Computed values

Ge(001)-(2×1)-Cl surface, neutral Bi atom on Ge's site, 1.28 nm² surface cell; RPBE//r²SCAN+rVV10 (remark: r2SCAN+rVV10 missed its lab check; includes a rearrangement of the surface; other bonds change too; the dopant has lost some of that site's bonds); E(top layer) − E(layer 9): -0.61 eV
Ge(001)-(2×1)-H surface, neutral Te atom on Ge's site, 1.28 nm² surface cell; r²SCAN+rVV10 (remark: this method missed its lab check; includes a rearrangement of the surface; other bonds change too); E(top layer) − E(layer 9): -0.82 eV
Si(001)-(2×1)-Br surface, neutral Bi atom on Si's site, 2.36 nm² surface cell; rev-vdW-DF2//r²SCAN+rVV10 (remark: r2SCAN+rVV10 missed its lab check); E(top layer) − E(layer 9): -0.60 eV; E$_{seg}$, 9th → 2nd layer (negative if favorable): -0.25 eV; E$_{seg}$, 9th → 3rd layer, between dimer rows (negative if favorable): -0.14 eV; segregation energy to the 3rd atomic layer from the 9th, under a dimer row (negative = energetically favored): 0.02 eV; segregation energy to the 4th atomic layer from the 9th, between the dimer rows (negative = energetically favored): -0.18 eV; E(layer 4, under a dimer row) − E(layer 9): 0.11 eV
clean Ge(001)-2×1, strained by −3.0% in its plane, neutral Se atom on Ge's site, 1.20 nm² cell; r²SCAN+rVV10 (remark: this method missed its lab check; may include the trapping of the dopant's carrier); E(top layer) − E(layer 9): -3.23 eV; E$_{seg}$, 9th → 2nd layer (negative if favorable): -1.73 eV; E$_{seg}$, 9th → 3rd layer, between dimer rows (negative if favorable): -0.67 eV; segregation energy to the 3rd atomic layer from the 9th, under a dimer row (negative = energetically favored): -1.37 eV; segregation energy to the 4th atomic layer from the 9th, between the dimer rows (negative = energetically favored): -0.61 eV; E(layer 6) − E(layer 9): -0.20 eV
clean Ge(001)-2×1, neutral N atom on Ge's site, 1.28 nm² cell; HSE06-D3(BJ)//r²SCAN+rVV10 (remark: r2SCAN+rVV10 missed its lab check; its electronic state is in doubt); E(top layer) − E(layer 9): -1.84 eV